First-principles data

Hf2ZrTiS8 in Pm was studied in HSE06+D3 (remark: doubtful: the cell and its end members may not have kept one structure), where its mixing energy relative to HfZrS4 and HfTiS4 in the P2/m structure equals 7.755 meV per atom.